freestanding (100)-oriented tetragonal HfO2 (P42/nmc) thin film with a thickness of 8 cation layers, indexed with a = 3.6 Å, b = 3.6 Å, c = 5.2 Å, 3 × (O → NH) per 37 Å² on each surface by r2SCAN on r2SCAN+rVV10 geometries (remark: not checked against measurements; it may have no barrier to the lower form; only metastable) → surface energy per unit area (mean of both faces, relative to the crystal and free NH3 and H2O at 0 K) 2.87 J m-2, energy with respect to the bulk monoclinic (P21/c) phase and isolated NH3 and H2O molecules at 0 K 971.4 meV per cation
freestanding ZrO2 membrane with (001) faces and 6 cation layers, derived from the monoclinic P21/c polymorph, 2 O replaced by 2 F apiece on each surface per 27 Å² cell by PBEsol on r2SCAN+rVV10 geometries (remark: not checked against measurements) → surface energy per unit area (mean of both faces, relative to the crystal and free HF and H2O at 0 K) -0.91 J m-2, energy with respect to the bulk monoclinic (P21/c) phase and isolated HF and H2O molecules at 0 K -254.8 meV per cation, surface reaction energy for HF on the bare film, per O swapped for 2 F with H2O eliminated (negative if downhill) -2.060 eV, absolute difference in E_vac between the top and bottom surfaces 0.00 eV